DFT results

When aluminum on the silicon site at the undissociated screw dislocation in elemental silicon (Fd-3m, #227) (Burgers vector 1/2⟨110⟩, line along ⟨110⟩, core structure: glide set, reconstructed with a double period, one defect per 15.4 Å of line) is calculated with r2SCAN (remark: this method missed its lab check), the defect–dislocation interaction energy at defect charge q = -1, with attraction counted as positive is 0.36 eV.

When P on C's site at the C core of the basal 90° Shockley partial in SiC (P63mc) (4H polytype, Burgers vector 1/3⟨1-100⟩, line along ⟨11-20⟩, glide plane (0001), core structure: glide set, with the single-period reconstruction, one defect per 12.3 Å of line) is calculated with HSE06 on r²SCAN geometries (remark: the same calculation in r2SCAN missed its lab check in Si; the clean core has a lower form, which was corrected for; the core shifts or is rebuilt, so it depends on the defects' spacing), the defect–dislocation interaction energy at defect charge q = +1, with attraction counted as positive is 1.74 eV.

When Cu_Ga at the Ga core of the Frank partial bounding an intrinsic stacking fault in gallium monoarsenide (F-43m, #216) (b = 1/3⟨111⟩, line direction ⟨110⟩, stacking fault on (111), lowest-energy core structure found, one defect per 16.0 Å of dislocation line) is calculated with HSE06 on r²SCAN geometries (remark: the same calculation in r2SCAN missed its lab check in Si), the Eb to the dislocation (Eb > 0 attractive), EF at midgap, q_core = 0, q_bulk = -2 is 1.01 eV, the defect–dislocation interaction energy at defect charge q = 0, with attraction counted as positive is 1.77 eV and the defect–dislocation interaction energy at defect charge q = -2, with attraction counted as positive is 0.69 eV.